Task: estimate the GGA-PBEsol result for ordered KLi₄Ta₀.₅Nb₀.₅O₅ (space group #1).
Answer: excess enthalpy over a mechanical mixture of P-1 KLi₄NbO₅ and P-1 KLi₄TaO₅ -0.083 meV per atom